Simulation summary

GaBNP [P3m1, No. 156] ((0001) in-plane biaxial strain of -3%) was studied in DFT (PBEsol), where its m<sub>e</sub>* equals 0.24 m₀.

Within MACE-MPA-0 (machine-learned potential), intermetallic NiCuAl [I4mm, No. 107] is found to have a lowest q = 0 optical phonon frequency ν<sub>opt</sub> (minus sign if imaginary) of 187.3 cm^-1.

Within DFT (PBE), tetragonal PdO is found to have a c<sub>44</sub> of 27.77 GPa, a ν<sub>H</sub> of 0.396, a longitudinal wave velocity of the polycrystalline aggregate of 5.095 km/s, a transverse acoustic velocity v<sub>T</sub> in polycrystalline form of 2.113 km/s and a Debye characteristic temperature from elastic data of 303.5 K.

zinc-blende AlP [F-43m, No. 216] ((001) in-plane biaxial strain of -1%) was studied in DFT (PBE), where its m<sub>e</sub>* equals 0.33 m₀.

Within DFT (PBEsol), alpha-Ta<sub>2</sub>C [P-3m1, No. 164] (at a pressure of 3 GPa) (remark: doubtful) is found to have an unscreened plasma frequency along c of 3.864 eV.

Within DFT (PBEsol), intermetallic WRe [Pm-3m, No. 221] is found to have a near-Fermi-level density of states (DOS, window half-width ≈ 0.2 eV) of 0.864 states/eV per atom, a ħω_p (directional average) of 8.698 eV and a ρ<sub>0λ</sub> averaged over transport directions of 4.853 10⁻¹⁶ Ω m².

Within optB88-vdW, intermetallic IrCuIn<sub>2</sub> [P4/mmm, No. 123] is found to have a near-Fermi-level density of states (DOS, window half-width ≈ 0.2 eV) of 0.533 states/eV per atom and a mean Fermi velocity ⟨v<sub>F</sub>⟩ of 4.432 10⁵ m/s.

Within DFT (PBE), ZrS [P4/nmm] is found to have a near-Fermi-level density of states (DOS, window half-width ≈ 0.2 eV) of 0.633 states/eV per atom and a mean Fermi velocity ⟨v<sub>F</sub>⟩ of 5.163 10⁵ m/s.

Within DFT (PBEsol), the hafnium magnesium boride Hf<sub>2</sub>MgB<sub>6</sub> [R-3m, No. 166] is found to have a longitudinal wave velocity of the polycrystalline aggregate of 7.739 km/s, a transverse acoustic velocity v<sub>T</sub> in polycrystalline form of 4.999 km/s and a Debye characteristic temperature from elastic data of 766.0 K.

Within MACE-MPA-0 (machine-learned potential), RuB2-type OsB<sub>2</sub> ((010) in-plane biaxial strain of +1.2%) is found to have an E<sub>strain</sub> of 4.553 meV/atom and an average in-plane stress (tensile positive) of 6.612 GPa.

Within DFT (PBEsol), half-Heusler HfPtGe (+1.6% strain applied along the [001] axis) is found to have a calculated bandgap energy of 1.1 eV.

Within DFT (PBEsol), B<sub>2</sub>AsSb [R3m, No. 160] (+1.5% uniaxial deformation along [0001], cell otherwise fixed) is found to have a harmonic average of the effective mass of holes over crystal directions of 0.225 m₀, an E<sub>strain</sub> of 3.085 meV/atom and a stress along the uniaxial loading direction (positive for tension) of 4.152 GPa.